Task: estimate the HSE06 result for Br on O's site in monoclinic HfO2 in P21/c (on the O site with 3 Hf neighbours at a mean 2.08 Å, net spin 1 μB at charge 0 and 0 μB at charge -1) (remark: the host also self-traps holes; such values missed their lab check).
Answer: emission bandwidth at 0 K for hole capture by a center of charge -1 0.46 eV